First-principles data

At the PBEsol level, the (110) surface of zinc-blende GaSb (F-43m) (4.3 Å film) shows a γ_surf of 0.47 J/m². According to WC, the (101) surface of Cu2TlS2 (I4/mmm) (7.1 Å film) (remark: doubtful: it includes the strain energy of another functional's geometry) has a γ_surf of 0.44 J/m².